Computed values

Crystal & Symmetry & System & Theory & Isotropic HFCC for ¹³C [MHz] & ¹³C anisotropic hyperfine parameter b (A∥ = a + 2b) [MHz] & Voronoi atomic spin population ρ [electrons] \\
\hline
C & Fd-3m & Zn on C's site, charge 0, spin 1, about C2v symmetry, nucleus: C with 4 C at 1.50 to 1.56 Å, 1.5 Å from the atom with the most spin, mean of 2 alike & DD-PBE0 on HSE06 geometries & -5.61 & 1.32 & 0.013 \\